Computed values

Within r2SCAN, Ru substituting for Al at the Σ7 (321)[-111] symmetric tilt grain boundary in CsCl-type NiAl (most stable site, one solute atom per 0.92 nm²) is found to have a r_min(Ru–Ni) measured from the solute of 2.52 Å, a r_min(Ru–Al) measured from the solute of 2.56 Å, a Ru solute charge from Bader analysis of -0.85 e, a Hirshfeld spin moment of the Ru solute of 0.00 μB and a Voronoi volume of the Ru solute of 13.8 Å³.